DFT results

Calculations on SnVO₄ in Cmmm, #65 with r2SCAN+U yield a ρ of 5.91 g/cc and a decomposition energy ΔEd (compound minus competing phases) of 27 meV/atom.